DFT results

DFT (PBEsol) run on Lu2Rh5B4 (Fmmm, no. 69) finished: volume per atom = 13.0 A^3/atom
r2SCAN meta-GGA run on magnesium germanide (P-62m, no. 189) finished: DOS within ~0.2 eV of EF = 0.182 states/eV per atom, relative total energy (Fm-3m phase taken as zero) = 101.6 meV atom⁻¹
HSE06 hybrid DFT run on ordered In0.8Ga0.2Sb (R-3m, no. 166) finished: volume per atom = 27.1 A^3/atom
DFT (PBEsol) run on Ba2OsCoO6 (Fm-3m, no. 225) (remark: not the ground state) finished: bulk modulus = 153 GPa
DFT (PBEsol) run on HfMn2Ni9 (P4/mmm, no. 123), +1.5% uniaxial strain along [100] finished: volume per atom = 11.4 A^3/atom
r2SCAN meta-GGA run on Ba3Zn2Sn4 (C2/m, no. 12) finished: E_form = -0.66 eV per atom
HSE06 hybrid DFT run on CsK2AsO4 (I-42m, no. 121) finished: a = 6.407 Å, c-axis length = 8.038 Å, density = 3.523 g/cc, average nearest-neighbour interatomic distance = 2.134 Å
MACE-MPA-0 (machine-learned potential) run on PtCu5Al6 (Cmmm, no. 65) (remark: doubtful: it relaxed to a cell whose proportions differ from the given one's by over 8%; without LO-TO splitting) finished: maximum zone-center phonon frequency (no LO-TO splitting) = 337 cm^-1
DFT-LDA run on K2MgCl2I2 (I4/mmm, no. 139) finished: bulk modulus = 24 GPa
DFT (PBEsol) run on PdCo3B2 (Fmm2, no. 42) finished: E_form = -0.15 eV per atom
HSE06 hybrid DFT run on NbPd2 (Immm, no. 71), +3% uniaxial strain along [100], other dimensions held finished: DOS within ~0.2 eV of EF = 0.488 states/eV per atom, avg. Fermi velocity vF = 6.384 10⁵ m/s, strain energy per atom = 11.21 meV atom⁻¹, longitudinal stress in uniaxial tension (+) or compression (−) = 7.686 GPa
rSCAN run on Mg2Y3Sn (P-3m1, no. 164), -1.2% biaxial strain in the (0001) plane finished: DOS within ~0.2 eV of EF = 0.600 states/eV per atom
rVV10 run on rhenium hexafluoride (R-3, no. 148) finished: volume per atom = 13.9 A^3/atom
DFT (PBEsol) run on Y3CoAlS7 (P63, no. 173) finished: volume per atom = 19.2 A^3/atom
HISS run on CoIn2 (Fddd, no. 70), +0.75% uniaxial strain along [001] finished: DOS within ~0.4 eV of EF = 0.380 states/eV per atom, strain energy per atom = 0.516 meV atom⁻¹, longitudinal stress in uniaxial tension (+) or compression (−) = 1.261 GPa
revTPSS run on ordered Hf1.5Zr0.5C (Pm, no. 6) finished: DOS within ~0.2 eV of EF = 0.544 states/eV per atom
PBEsol+DMFT run on MgLaNi2Ga2 (P-3m1), +0.8% biaxial strain in the (0001) plane finished: max. long-lived d moment (PM state) = 0.063 μ_B, max. instantaneous d moment = 0.970 μ_B, m*/m_band = 1.152
HSE06 hybrid DFT run on LaScP2 (R-3m, no. 166), on the lattice of LaYP2 finished: DOS within ~0.2 eV of EF = 0.030 states/eV per atom
DFT (PBEsol) run on TiWNi2Si2 (P21/m, no. 11), at 7.5 GPa finished: volume per atom = 12.2 A^3/atom
PET-OMAD-S (machine-learned potential) run on Nb2Mo5 (C2/m, no. 12), +3% biaxial strain in the (001) plane, other dimensions held finished: strain energy per atom = 43.59 meV atom⁻¹, mean in-plane normal stress in the tension-positive convention = 13.82 GPa
r2SCAN meta-GGA run on YGa3B4O12 (R32), at 16 GPa finished: volume per atom = 8.9 A^3/atom
B1WC run on AuAlSe2 (R-3m, no. 166) finished: computed VBM–CBM gap = 1.96 eV
HSE06 hybrid DFT run on wurtzite-kesterite copper zinc silicon sulfide, -0.5% uniaxial strain along [100] finished: computed lowest direct bandgap = 3.132 eV; vs measured: unstrained Cu2ZnSiS4 (wurtz-stannite, Pmn21): smallest direct gap = 3.48 eV (single crystal, E parallel to c, extrapolated to 0 K, piezoreflectance)
DFT (PBEsol) run on Co2AgS4 (Fd-3m), at 7.5 GPa finished: DOS within ~0.4 eV of EF = 0.468 states/eV per atom